DFT results

copper iron fluoride (Cu4FeF7) (F-43m, No. 216) by PBE+U → unit-cell parameter a 9.008 angstrom
aluminum indium phosphide (AlIn3P4) (P-43m, No. 215) by GGA-PBEsol → unit-cell parameter a 5.770 angstrom, ρ 4.281 g/cm^3, average nearest-neighbor distance 2.445 angstrom
indium aluminum nitride (InAl3N4) (Pm, No. 6), biaxial ε_∥ = +3%, (001) plane by GGA-PBE → unit-cell parameter a 5.390 angstrom, unit-cell parameter b 3.317 angstrom, c-axis lattice parameter 5.525 angstrom, ρ 4.232 g/cm^3, average nearest-neighbor distance 1.946 angstrom, minimum distance from Al to its nearest neighbors 1.865 angstrom
lutetium cobalt manganese oxide (LuCoMnO4) (R3m, No. 160) by GGA-PBE → unit-cell parameter a 3.449 angstrom, c-axis lattice parameter 24.77 angstrom, ρ 6.887 g/cm^3, average nearest-neighbor distance 1.985 angstrom